Relaxed structures from a DFT study of the etch step (*O)SiF3 + H2O(g) → *OH + SiF3(OH)(g) (H2O breaking the last Si-O back bond; once the site has reacted with 2 HF) on α-quartz SiO2(10-10) with 7.6 vicinal silanols per nm²

They can include metastable forms, forms that only their symmetry keeps from distorting, and reference structures, such as a clean host or a free molecule. Many lattices were held, and may come from another functional. Learned potentials proposed many of the starting structures, and made any amorphous part.

A slab (3 F, 21 H, 69 O and 30 Si atoms), relaxed in r2SCAN+rVV10 with the first 50 atoms held:
123
Lattice="11.1211 0 0 0.9374 11.7659 0 0 0 22.5" pbc="T T F"
O 2.27 1.44 6
O 9.13 3.794 6
O 4.869 6.147 6
O 11.729 8.5 6
O 7.468 10.853 6
H 9.507 0.821 6.15
H 1.326 1.627 6.058
H 5.245 3.174 6.15
H 8.186 3.98 6.058
H 0.985 5.527 6.15
H 3.925 6.333 6.058
H 7.845 7.88 6.15
H 10.785 8.686 6.058
H 3.584 10.234 6.15
H 6.524 11.04 6.058
O 10.154 1.363 6.607
O 5.893 3.716 6.607
O 1.633 6.069 6.607
O 8.493 8.422 6.607
O 4.232 10.776 6.607
Si 2.844 0.477 7.166
Si 9.704 2.83 7.166
Si 5.443 5.183 7.166
Si 1.182 7.536 7.166
Si 8.042 9.889 7.166
O 4.239 1.069 7.729
O 11.099 3.422 7.729
O 6.838 5.776 7.729
O 2.577 8.129 7.729
O 9.437 10.482 7.729
O 1.736 0.404 8.335
O 8.596 2.757 8.335
O 4.335 5.111 8.335
O 11.195 7.464 8.335
O 6.935 9.817 8.335
O 6.589 1.14 8.897
O 2.328 3.493 8.897
O 9.188 5.846 8.897
O 4.928 8.199 8.897
O 11.788 10.553 8.897
Si 5.005 1.33 9.123
Si 0.744 3.684 9.123
Si 7.604 6.037 9.123
Si 3.343 8.39 9.123
Si 10.203 10.743 9.123
Si 8.002 1.723 9.425
Si 3.741 4.076 9.425
Si 10.601 6.429 9.425
Si 6.34 8.782 9.425
Si 2.079 11.135 9.425
O 9.013 0.485 9.649
O 4.74 2.832 9.655
O 0.482 5.186 9.653
O 7.343 7.543 9.651
O 3.086 9.9 9.653
O 4.474 0.277 10.22
O 11.327 2.62 10.22
O 7.063 4.985 10.217
O 2.782 7.355 10.226
O 9.618 9.689 10.195
O 1.002 0.146 10.842
O 7.796 2.497 10.82
O 3.585 4.892 10.81
O 10.382 7.212 10.811
O 6.091 9.544 10.824
Si 0.669 1.645 11.418
Si 7.51 3.982 11.397
Si 3.187 6.342 11.417
Si 9.998 8.673 11.389
Si 5.725 11.001 11.415
H 3.631 11.426 11.868
O 2.06 2.175 12.05
O 8.87 4.521 12.089
O 4.458 6.977 12.21
O 11.284 9.252 12.161
O 4.352 10.942 12.304
O 6.998 11.463 12.279
O 6.282 3.907 12.435
O 1.905 6.15 12.37
O 8.709 8.517 12.35
O 10.604 1.535 12.494
H 3.139 9.664 12.965
O 9.519 11.675 13.035
O 4.369 2.298 13.3
O 11.156 4.621 13.436
O 6.829 6.947 13.378
O 2.502 9.098 13.436
Si 7.044 0.171 13.453
Si 2.774 2.512 13.478
Si 9.568 4.869 13.509
Si 9.975 0.55 13.625
Si 5.809 2.943 13.648
Si 5.251 7.196 13.594
Si 8.287 7.622 13.635
Si 0.949 9.519 13.551
Si 1.502 5.269 13.673
O 6.865 1.731 13.801
O 2.554 4.062 13.849
O 9.344 6.428 13.849
O 11.935 11.093 13.899
O 5.131 8.728 14.156
O 2.133 1.629 14.657
O 8.965 3.927 14.697
O 11.495 8.57 14.746
H 2.357 0.699 14.769
O 4.702 6.182 14.751
O 7.568 11.063 14.786
O 9.7 1.307 15.01
H 9.471 2.257 14.984
O 5.927 3.766 15.036
H 8.033 4.02 14.956
O 1.7 6.163 15.006
H 3.758 6.227 15.002
H 1.252 7.034 15.046
O 8.423 8.513 14.975
H 10.554 8.603 14.987
H 8.047 9.419 14.969
H 5.459 4.627 15.072
F 4.112 10.852 15.28
Si 4.618 9.381 15.521
H 7.7 11.504 15.632
F 3.468 8.562 16.201
F 5.788 9.487 16.563

A slab (3 F, 21 H, 69 O and 30 Si atoms), relaxed in r2SCAN+rVV10 with the first 50 atoms held:
123
Lattice="11.1211 0 0 0.9374 11.7659 0 0 0 22.5" pbc="T T F"
O 2.27 1.44 6
O 9.13 3.794 6
O 4.869 6.147 6
O 11.729 8.5 6
O 7.468 10.853 6
H 9.507 0.821 6.15
H 1.326 1.627 6.058
H 5.245 3.174 6.15
H 8.186 3.98 6.058
H 0.985 5.527 6.15
H 3.925 6.333 6.058
H 7.845 7.88 6.15
H 10.785 8.686 6.058
H 3.584 10.234 6.15
H 6.524 11.04 6.058
O 10.154 1.363 6.607
O 5.893 3.716 6.607
O 1.633 6.069 6.607
O 8.493 8.422 6.607
O 4.232 10.776 6.607
Si 2.844 0.477 7.166
Si 9.704 2.83 7.166
Si 5.443 5.183 7.166
Si 1.182 7.536 7.166
Si 8.042 9.889 7.166
O 4.239 1.069 7.729
O 11.099 3.422 7.729
O 6.838 5.776 7.729
O 2.577 8.129 7.729
O 9.437 10.482 7.729
O 1.736 0.404 8.335
O 8.596 2.757 8.335
O 4.335 5.111 8.335
O 11.195 7.464 8.335
O 6.935 9.817 8.335
O 6.589 1.14 8.897
O 2.328 3.493 8.897
O 9.188 5.846 8.897
O 4.928 8.199 8.897
O 11.788 10.553 8.897
Si 5.005 1.33 9.123
Si 0.744 3.684 9.123
Si 7.604 6.037 9.123
Si 3.343 8.39 9.123
Si 10.203 10.743 9.123
Si 8.002 1.723 9.425
Si 3.741 4.076 9.425
Si 10.601 6.429 9.425
Si 6.34 8.782 9.425
Si 2.079 11.135 9.425
O 9.008 0.483 9.654
O 4.743 2.834 9.653
O 0.485 5.189 9.652
O 7.342 7.542 9.656
O 3.083 9.896 9.655
O 4.469 0.279 10.224
O 11.304 2.628 10.211
O 7.069 4.987 10.225
O 2.792 7.35 10.228
O 9.612 9.688 10.195
O 0.951 0.15 10.82
O 7.804 2.499 10.823
O 3.589 4.884 10.815
O 10.39 7.212 10.814
O 6.087 9.556 10.82
Si 0.675 1.64 11.387
Si 7.529 3.984 11.399
Si 3.206 6.34 11.414
Si 10.002 8.674 11.386
Si 5.807 11.03 11.414
O 2.049 2.237 12.003
O 8.895 4.522 12.083
O 7.167 11.55 12.124
O 4.492 6.954 12.199
O 11.28 9.273 12.156
O 1.931 6.149 12.382
O 8.718 8.508 12.355
O 10.628 1.543 12.492
O 6.319 3.906 12.46
O 4.56 10.911 12.452
H 3.179 9.709 12.854
O 4.389 2.282 13.245
H 4.515 11.48 13.231
O 9.575 11.691 13.18
O 2.565 9.107 13.315
Si 7.069 0.178 13.433
Si 2.796 2.515 13.414
O 11.187 4.604 13.442
O 6.866 6.887 13.367
Si 9.599 4.86 13.501
Si 1.021 9.524 13.5
Si 10.066 0.556 13.65
Si 5.287 7.14 13.586
Si 8.307 7.597 13.632
Si 5.818 2.932 13.651
Si 1.53 5.262 13.675
O 6.871 1.72 13.843
O 2.576 4.046 13.863
O 9.383 6.418 13.853
O 0.899 11.092 13.887
O 5.181 8.648 14.191
O 2.334 1.45 14.535
O 9.004 3.904 14.685
O 4.719 6.114 14.725
O 11.604 8.567 14.712
O 7.448 11.013 14.674
H 1.435 1.412 14.88
H 8.025 9.384 14.949
O 10.005 1.365 15.043
H 9.643 2.274 15.013
H 8.074 3.989 14.951
O 1.73 6.146 15.015
H 3.779 6.181 14.984
H 1.314 7.034 15.037
O 8.421 8.49 14.974
H 10.667 8.594 14.962
O 5.89 3.73 15.052
H 5.435 4.6 15.075
F 4.224 10.783 15.307
H 7.385 11.449 15.531
Si 4.673 9.302 15.552
F 3.488 8.506 16.203
F 5.834 9.36 16.611

A slab (3 F, 21 H, 69 O and 30 Si atoms), relaxed in r2SCAN+rVV10 with the first 50 atoms held:
123
Lattice="11.1211 0 0 0.9374 11.7659 0 0 0 22.5" pbc="T T F"
O 2.27 1.44 6
O 9.13 3.794 6
O 4.869 6.147 6
O 11.729 8.5 6
O 7.468 10.853 6
H 9.507 0.821 6.15
H 1.326 1.627 6.058
H 5.245 3.174 6.15
H 8.186 3.98 6.058
H 0.985 5.527 6.15
H 3.925 6.333 6.058
H 7.845 7.88 6.15
H 10.785 8.686 6.058
H 3.584 10.234 6.15
H 6.524 11.04 6.058
O 10.154 1.363 6.607
O 5.893 3.716 6.607
O 1.633 6.069 6.607
O 8.493 8.422 6.607
O 4.232 10.776 6.607
Si 2.844 0.477 7.166
Si 9.704 2.83 7.166
Si 5.443 5.183 7.166
Si 1.182 7.536 7.166
Si 8.042 9.889 7.166
O 4.239 1.069 7.729
O 11.099 3.422 7.729
O 6.838 5.776 7.729
O 2.577 8.129 7.729
O 9.437 10.482 7.729
O 1.736 0.404 8.335
O 8.596 2.757 8.335
O 4.335 5.111 8.335
O 11.195 7.464 8.335
O 6.935 9.817 8.335
O 6.589 1.14 8.897
O 2.328 3.493 8.897
O 9.188 5.846 8.897
O 4.928 8.199 8.897
O 11.788 10.553 8.897
Si 5.005 1.33 9.123
Si 0.744 3.684 9.123
Si 7.604 6.037 9.123
Si 3.343 8.39 9.123
Si 10.203 10.743 9.123
Si 8.002 1.723 9.425
Si 3.741 4.076 9.425
Si 10.601 6.429 9.425
Si 6.34 8.782 9.425
Si 2.079 11.135 9.425
O 3.085 9.898 9.649
O 9.012 0.485 9.651
O 4.74 2.833 9.657
O 0.481 5.187 9.65
O 7.344 7.543 9.651
O 4.468 0.281 10.221
O 0.234 2.639 10.247
O 7.051 4.988 10.222
O 2.782 7.351 10.217
O 9.605 9.69 10.192
O 0.965 0.143 10.829
O 7.795 2.499 10.819
O 3.563 4.886 10.812
O 10.381 7.213 10.812
O 6.108 9.546 10.828
Si 0.656 1.621 11.423
Si 7.468 3.972 11.403
Si 3.173 6.343 11.412
Si 9.988 8.673 11.385
Si 5.789 11.017 11.405
O 8.806 4.519 12.128
O 2.031 2.085 12.154
O 4.448 6.955 12.213
O 11.263 9.277 12.155
O 7.125 11.534 12.158
O 1.867 6.186 12.345
H 3.91 11.706 12.312
O 10.544 1.524 12.449
O 6.217 3.846 12.415
O 8.703 8.506 12.351
O 4.482 10.929 12.375
H 3.16 9.68 12.916
O 9.528 11.69 13.239
O 4.317 2.286 13.435
O 11.134 4.614 13.416
O 6.824 6.928 13.372
O 2.519 9.088 13.351
Si 7.016 0.177 13.473
Si 9.546 4.864 13.523
Si 0.98 9.534 13.513
Si 2.724 2.54 13.562
Si 1.465 5.307 13.644
Si 5.246 7.183 13.593
Si 8.276 7.615 13.638
Si 10.031 0.562 13.653
Si 5.776 2.94 13.687
O 2.544 4.121 13.797
O 6.826 1.724 13.867
O 9.337 6.423 13.869
O 12.004 11.11 13.865
O 5.127 8.705 14.158
O 8.979 3.911 14.722
O 4.702 6.162 14.75
O 11.525 8.605 14.727
O 7.41 11.01 14.712
O 2.165 1.662 14.786
O 10.037 1.404 15.03
H 1.23 1.645 15.029
H 9.637 2.299 15.012
O 5.961 3.806 15.041
H 8.042 3.98 14.979
O 1.643 6.184 14.988
H 3.764 6.217 15.012
H 1.217 7.066 15.027
O 8.407 8.512 14.974
H 10.584 8.645 14.963
H 7.995 9.401 14.973
H 5.488 4.667 15.075
F 4.062 10.828 15.261
Si 4.591 9.38 15.505
H 7.208 11.449 15.544
F 3.464 8.52 16.183
F 5.764 9.501 16.55

A slab (3 F, 21 H, 69 O and 30 Si atoms), relaxed in r2SCAN+rVV10 with the first 50 atoms held:
123
Lattice="11.1211 0 0 0.9374 11.7659 0 0 0 25" pbc="T T F"
O 2.27 1.44 6
O 9.13 3.794 6
O 4.869 6.147 6
O 11.729 8.5 6
O 7.468 10.853 6
H 9.507 0.821 6.15
H 1.326 1.627 6.058
H 5.245 3.174 6.15
H 8.186 3.98 6.058
H 0.985 5.527 6.15
H 3.925 6.333 6.058
H 7.845 7.88 6.15
H 10.785 8.686 6.058
H 3.584 10.234 6.15
H 6.524 11.04 6.058
O 10.154 1.363 6.607
O 5.893 3.716 6.607
O 1.633 6.069 6.607
O 8.493 8.422 6.607
O 4.232 10.776 6.607
Si 2.844 0.477 7.166
Si 9.704 2.83 7.166
Si 5.443 5.183 7.166
Si 1.182 7.536 7.166
Si 8.042 9.889 7.166
O 4.239 1.069 7.729
O 11.099 3.422 7.729
O 6.838 5.776 7.729
O 2.577 8.129 7.729
O 9.437 10.482 7.729
O 1.736 0.404 8.335
O 8.596 2.757 8.335
O 4.335 5.111 8.335
O 11.195 7.464 8.335
O 6.935 9.817 8.335
O 6.589 1.14 8.897
O 2.328 3.493 8.897
O 9.188 5.846 8.897
O 4.928 8.199 8.897
O 11.788 10.553 8.897
Si 5.005 1.33 9.123
Si 0.744 3.684 9.123
Si 7.604 6.037 9.123
Si 3.343 8.39 9.123
Si 10.203 10.743 9.123
Si 8.002 1.723 9.425
Si 3.741 4.076 9.425
Si 10.601 6.429 9.425
Si 6.34 8.782 9.425
Si 2.079 11.135 9.425
O 9.013 0.485 9.649
O 4.739 2.832 9.655
O 0.482 5.186 9.653
O 7.344 7.543 9.651
O 3.086 9.9 9.652
O 4.474 0.277 10.221
O 11.326 2.62 10.22
O 7.063 4.984 10.217
O 2.782 7.356 10.226
O 9.62 9.69 10.197
O 1 0.146 10.842
O 7.796 2.497 10.82
O 3.585 4.892 10.81
O 10.383 7.211 10.811
O 6.092 9.544 10.824
Si 0.667 1.644 11.418
Si 7.511 3.983 11.396
Si 3.19 6.344 11.416
Si 10.002 8.673 11.39
Si 5.727 11.001 11.415
H 3.635 11.431 11.872
O 2.057 2.174 12.051
O 8.871 4.524 12.086
O 4.462 6.977 12.209
O 11.288 9.251 12.162
O 4.355 10.943 12.306
O 7.001 11.464 12.276
O 6.284 3.907 12.436
O 1.908 6.155 12.371
O 8.713 8.519 12.352
O 10.6 1.533 12.492
H 3.143 9.667 12.966
O 9.519 11.671 13.042
O 4.37 2.297 13.293
O 11.159 4.62 13.429
O 6.834 6.947 13.376
O 2.506 9.099 13.437
Si 7.043 0.169 13.455
Si 2.776 2.512 13.476
Si 9.573 4.87 13.504
Si 9.975 0.549 13.627
Si 5.808 2.941 13.647
Si 5.256 7.198 13.592
Si 8.291 7.622 13.635
Si 0.953 9.52 13.552
Si 1.504 5.27 13.67
O 6.864 1.729 13.804
O 2.557 4.064 13.845
O 9.35 6.428 13.847
O 11.938 11.093 13.899
O 5.137 8.73 14.154
O 2.136 1.631 14.657
O 8.97 3.927 14.692
O 11.499 8.572 14.749
H 2.361 0.702 14.772
O 4.708 6.186 14.752
O 7.56 11.058 14.785
O 9.705 1.309 15.011
H 9.475 2.259 14.984
O 5.921 3.765 15.035
H 8.039 4.023 14.954
O 1.695 6.163 15.004
H 3.765 6.233 15.004
H 1.247 7.034 15.044
O 8.427 8.51 14.977
H 10.56 8.606 14.991
H 8.048 9.415 14.972
H 5.456 4.627 15.069
F 4.118 10.852 15.283
Si 4.621 9.379 15.519
H 7.68 11.501 15.633
F 3.468 8.559 16.192
F 5.789 9.482 16.564

A slab (3 F, 23 H, 70 O and 30 Si atoms), relaxed in r2SCAN+rVV10 with the first 50 atoms held:
126
Lattice="11.1211 0 0 0.9374 11.7659 0 0 0 25" pbc="T T F"
O 2.27 1.44 6
O 9.13 3.794 6
O 4.869 6.147 6
O 11.729 8.5 6
O 7.468 10.853 6
H 9.507 0.821 6.15
H 1.326 1.627 6.058
H 5.245 3.174 6.15
H 8.186 3.98 6.058
H 0.985 5.527 6.15
H 3.925 6.333 6.058
H 7.845 7.88 6.15
H 10.785 8.686 6.058
H 3.584 10.234 6.15
H 6.524 11.04 6.058
O 10.154 1.363 6.607
O 5.893 3.716 6.607
O 1.633 6.069 6.607
O 8.493 8.422 6.607
O 4.232 10.776 6.607
Si 2.844 0.477 7.166
Si 9.704 2.83 7.166
Si 5.443 5.183 7.166
Si 1.182 7.536 7.166
Si 8.042 9.889 7.166
O 4.239 1.069 7.729
O 11.099 3.422 7.729
O 6.838 5.776 7.729
O 2.577 8.129 7.729
O 9.437 10.482 7.729
O 1.736 0.404 8.335
O 8.596 2.757 8.335
O 4.335 5.111 8.335
O 11.195 7.464 8.335
O 6.935 9.817 8.335
O 6.589 1.14 8.897
O 2.328 3.493 8.897
O 9.188 5.846 8.897
O 4.928 8.199 8.897
O 11.788 10.553 8.897
Si 5.005 1.33 9.123
Si 0.744 3.684 9.123
Si 7.604 6.037 9.123
Si 3.343 8.39 9.123
Si 10.203 10.743 9.123
Si 8.002 1.723 9.425
Si 3.741 4.076 9.425
Si 10.601 6.429 9.425
Si 6.34 8.782 9.425
Si 2.079 11.135 9.425
O 9.015 0.486 9.651
O 4.733 2.827 9.66
O 0.479 5.184 9.654
O 7.345 7.543 9.651
O 3.089 9.901 9.653
O 4.479 0.278 10.225
O 0.225 2.616 10.22
O 7.02 4.979 10.194
O 2.789 7.359 10.239
O 9.587 9.686 10.175
O 1.048 0.151 10.843
O 7.773 2.495 10.815
O 3.59 4.9 10.81
O 10.382 7.218 10.809
O 6.121 9.55 10.825
Si 0.635 1.628 11.421
Si 7.421 3.969 11.386
Si 3.196 6.349 11.443
Si 9.981 8.68 11.376
Si 5.794 11.012 11.4
H 3.668 11.408 11.908
O 8.741 4.542 12.107
O 11.253 9.321 12.116
O 1.957 2.153 12.195
O 4.452 7.014 12.235
O 4.417 10.933 12.311
O 7.046 11.491 12.278
O 10.48 1.464 12.377
O 6.161 3.84 12.384
O 1.927 6.122 12.404
O 8.714 8.525 12.358
H 3.077 9.45 12.887
O 11.08 4.615 13.295
O 9.514 11.669 13.32
O 6.775 7.112 13.408
O 2.413 8.956 13.382
O 4.273 2.319 13.452
Si 9.505 4.867 13.493
Si 0.91 9.519 13.523
Si 7.004 0.156 13.561
Si 10.036 0.551 13.645
Si 2.68 2.535 13.603
Si 5.755 2.947 13.678
Si 1.391 5.294 13.692
Si 5.186 7.243 13.663
Si 8.272 7.666 13.663
O 6.793 1.723 13.829
O 0.911 11.111 13.833
O 9.262 6.413 13.873
H 4.6 11.015 13.928
O 2.392 4.057 13.995
O 4.922 8.699 14.338
O 8.978 3.881 14.684
O 4.68 6.073 14.686
O 11.361 8.643 14.712
O 2.193 1.497 14.77
O 7.519 11.031 14.855
O 4.727 11.078 14.911
O 10.146 1.438 14.987
H 9.71 2.318 14.986
O 5.975 3.811 15.022
H 8.054 3.95 14.983
H 5.507 4.68 15.037
O 1.346 6.174 15.026
H 0.938 7.063 15.017
O 8.496 8.556 14.995
H 10.419 8.729 14.954
H 8.091 9.451 15.048
H 1.267 1.511 15.062
H 3.185 0.046 15.171
H 6.595 11.104 15.156
H 4.184 6.417 15.451
Si 4.354 9.285 15.769
F 2.924 9.935 16.029
F 3.983 7.86 16.469
F 5.495 9.725 16.781

A slab (3 F, 23 H, 70 O and 30 Si atoms), relaxed in r2SCAN+rVV10 with the first 50 atoms held:
126
Lattice="11.1211 0 0 0.9374 11.7659 0 0 0 25" pbc="T T F"
O 2.27 1.44 6
O 9.13 3.794 6
O 4.869 6.147 6
O 11.729 8.5 6
O 7.468 10.853 6
H 9.507 0.821 6.15
H 1.326 1.627 6.058
H 5.245 3.174 6.15
H 8.186 3.98 6.058
H 0.985 5.527 6.15
H 3.925 6.333 6.058
H 7.845 7.88 6.15
H 10.785 8.686 6.058
H 3.584 10.234 6.15
H 6.524 11.04 6.058
O 10.154 1.363 6.607
O 5.893 3.716 6.607
O 1.633 6.069 6.607
O 8.493 8.422 6.607
O 4.232 10.776 6.607
Si 2.844 0.477 7.166
Si 9.704 2.83 7.166
Si 5.443 5.183 7.166
Si 1.182 7.536 7.166
Si 8.042 9.889 7.166
O 4.239 1.069 7.729
O 11.099 3.422 7.729
O 6.838 5.776 7.729
O 2.577 8.129 7.729
O 9.437 10.482 7.729
O 1.736 0.404 8.335
O 8.596 2.757 8.335
O 4.335 5.111 8.335
O 11.195 7.464 8.335
O 6.935 9.817 8.335
O 6.589 1.14 8.897
O 2.328 3.493 8.897
O 9.188 5.846 8.897
O 4.928 8.199 8.897
O 11.788 10.553 8.897
Si 5.005 1.33 9.123
Si 0.744 3.684 9.123
Si 7.604 6.037 9.123
Si 3.343 8.39 9.123
Si 10.203 10.743 9.123
Si 8.002 1.723 9.425
Si 3.741 4.076 9.425
Si 10.601 6.429 9.425
Si 6.34 8.782 9.425
Si 2.079 11.135 9.425
O 9.015 0.486 9.65
O 7.345 7.544 9.649
O 4.74 2.832 9.653
O 0.48 5.186 9.653
O 3.081 9.897 9.658
O 4.471 0.279 10.217
O 0.214 2.632 10.231
O 7.047 4.987 10.214
O 2.796 7.348 10.229
O 9.6 9.689 10.187
O 0.984 0.147 10.833
O 7.801 2.504 10.816
O 3.564 4.872 10.815
O 10.391 7.218 10.811
O 6.108 9.557 10.824
Si 0.603 1.618 11.416
Si 7.461 3.975 11.4
Si 3.211 6.335 11.421
Si 9.971 8.672 11.384
Si 5.793 11.025 11.414
O 8.787 4.541 12.133
H 3.826 11.692 12.063
O 1.946 2.11 12.184
O 4.504 6.923 12.194
O 11.237 9.297 12.159
O 7.105 11.552 12.192
O 8.685 8.499 12.339
O 4.442 11 12.346
O 10.457 1.478 12.392
O 6.2 3.849 12.396
O 1.928 6.154 12.384
H 3.061 9.751 12.678
O 2.534 9.16 13.249
O 4.295 2.285 13.386
O 11.127 4.627 13.385
O 9.496 11.682 13.377
Si 6.971 0.169 13.546
Si 9.541 4.891 13.519
O 6.84 6.962 13.469
Si 0.983 9.557 13.495
Si 2.712 2.518 13.557
Si 5.254 7.257 13.597
Si 10.014 0.571 13.668
Si 5.752 2.953 13.672
Si 1.459 5.294 13.672
Si 8.294 7.651 13.67
O 6.794 1.74 13.866
O 2.476 4.061 13.917
O 9.357 6.449 13.874
O 0.891 11.131 13.859
O 5.165 8.816 14.019
H 4.269 9.182 14.04
O 8.992 3.927 14.721
O 11.58 8.626 14.725
O 2.219 1.528 14.764
O 4.671 6.252 14.755
O 7.399 11.016 14.783
H 1.282 1.532 15.024
O 10.166 1.464 15.005
H 9.725 2.34 15.018
O 5.871 3.839 15.015
H 8.065 4.001 15.002
H 5.416 4.71 15.03
O 1.599 6.192 15.005
H 3.744 6.345 15.035
H 1.176 7.079 15.011
O 8.51 8.576 14.975
H 10.641 8.669 14.978
H 8.058 9.449 15.01
H 6.456 11.086 15.043
H 3.225 0.27 15.355
O 4.767 11.325 15.676
F 3.23 9.246 16.229
Si 4.292 10.269 16.786
F 5.557 9.472 17.245
F 3.632 10.963 18.027

A slab (3 F, 23 H, 70 O and 30 Si atoms), relaxed in r2SCAN+rVV10 with the first 50 atoms held:
126
Lattice="11.1211 0 0 0.9374 11.7659 0 0 0 25" pbc="T T F"
O 2.27 1.44 6
O 9.13 3.794 6
O 4.869 6.147 6
O 11.729 8.5 6
O 7.468 10.853 6
H 9.507 0.821 6.15
H 1.326 1.627 6.058
H 5.245 3.174 6.15
H 8.186 3.98 6.058
H 0.985 5.527 6.15
H 3.925 6.333 6.058
H 7.845 7.88 6.15
H 10.785 8.686 6.058
H 3.584 10.234 6.15
H 6.524 11.04 6.058
O 10.154 1.363 6.607
O 5.893 3.716 6.607
O 1.633 6.069 6.607
O 8.493 8.422 6.607
O 4.232 10.776 6.607
Si 2.844 0.477 7.166
Si 9.704 2.83 7.166
Si 5.443 5.183 7.166
Si 1.182 7.536 7.166
Si 8.042 9.889 7.166
O 4.239 1.069 7.729
O 11.099 3.422 7.729
O 6.838 5.776 7.729
O 2.577 8.129 7.729
O 9.437 10.482 7.729
O 1.736 0.404 8.335
O 8.596 2.757 8.335
O 4.335 5.111 8.335
O 11.195 7.464 8.335
O 6.935 9.817 8.335
O 6.589 1.14 8.897
O 2.328 3.493 8.897
O 9.188 5.846 8.897
O 4.928 8.199 8.897
O 11.788 10.553 8.897
Si 5.005 1.33 9.123
Si 0.744 3.684 9.123
Si 7.604 6.037 9.123
Si 3.343 8.39 9.123
Si 10.203 10.743 9.123
Si 8.002 1.723 9.425
Si 3.741 4.076 9.425
Si 10.601 6.429 9.425
Si 6.34 8.782 9.425
Si 2.079 11.135 9.425
O 9.011 0.484 9.657
O 4.737 2.83 9.66
O 0.483 5.189 9.652
O 7.343 7.541 9.655
O 3.088 9.899 9.655
O 4.471 0.27 10.213
O 0.223 2.628 10.226
O 7.031 4.984 10.206
O 9.556 9.678 10.151
O 2.824 7.353 10.253
O 0.977 0.148 10.825
O 7.78 2.499 10.817
O 3.596 4.891 10.818
O 10.385 7.223 10.81
O 6.118 9.552 10.822
Si 0.659 1.627 11.412
Si 7.451 3.974 11.391
Si 9.974 8.69 11.354
Si 5.829 11.028 11.394
Si 3.221 6.339 11.451
O 11.248 9.378 12.049
O 1.998 2.165 12.147
O 8.781 4.546 12.102
H 3.778 10.454 12.239
O 7.134 11.56 12.168
O 4.49 6.951 12.282
O 10.533 1.523 12.422
O 6.209 3.871 12.418
O 1.959 6.143 12.433
O 8.731 8.533 12.365
O 4.589 10.958 12.453
O 2.507 9.229 12.946
O 11.102 4.656 13.333
O 9.557 11.683 13.275
O 4.32 2.311 13.432
Si 0.992 9.582 13.389
Si 7.047 0.17 13.49
Si 9.52 4.877 13.5
Si 2.721 2.503 13.557
O 6.771 7.284 13.551
H 3.186 8.958 13.589
Si 10.058 0.579 13.651
Si 5.794 2.942 13.684
Si 1.439 5.277 13.707
Si 5.178 7.215 13.72
Si 8.322 7.723 13.709
O 6.839 1.725 13.822
O 0.919 11.129 13.846
O 9.235 6.413 13.891
O 2.422 4.023 13.974
H 4.694 10.951 13.987
O 4.658 8.632 14.374
O 11.589 8.613 14.59
O 2.24 1.46 14.729
O 8.997 3.884 14.687
O 4.739 6.038 14.76
O 7.532 11.006 14.751
H 10.681 8.73 14.93
O 10.129 1.429 15.019
H 1.317 1.486 15.025
H 9.717 2.319 15.011
H 8.068 3.938 14.978
O 1.461 6.155 15.049
H 1.079 7.055 15.006
O 8.668 8.615 15.013
O 4.728 11.013 14.995
O 6.009 3.771 15.052
H 5.545 4.64 15.085
H 8.253 9.504 15.068
H 6.639 11.12 15.119
H 4.115 11.759 15.196
H 4.264 6.363 15.545
Si 4.42 9.271 15.887
F 2.983 9.874 16.207
F 4.154 7.85 16.644
F 5.691 9.675 16.747
